Simulation summary

hexagonal Pt6GeSi2 (P-62m) was studied in PET-OMat-S (machine-learned potential), where its volume equals 15 Å³/atom.
Within MACE-MPA-0 (machine-learned potential), cubic K3MoF6 (Fm-3m) (pressurized to 15 GPa) is found to have a volume of 15 Å³/atom.
A freestanding sheet of PbCl2 (biaxial in-plane strain ε = +3%) was studied in DFT (PBEsol), where its VBM depth below vacuum equals 7.2 eV.
Within PBE+D3(BJ), trigonal HfSnCl6 (P312) (pressurized to 3 GPa) is found to have a volume of 25 Å³/atom.
Ge3Si7 (Imm2) (at 6 GPa) was studied in DFT (PBEsol), where its computed E_g (direct) equals 0.216 eV.
hexagonal TiTaC2 (P6_3mc) was studied in PET-MAD-S 1.6 (machine-learned potential), where its E_f equals -0.4 eV/atom.
Within optB86b-vdW, orthorhombic ordered YSc2.5Al0.5N4 (C222) is found to have a volume of 12 Å³/atom.
Within RPBE, PbSi2N4 (I-42d) is found to have a computed E_g (direct) of 0.782 eV.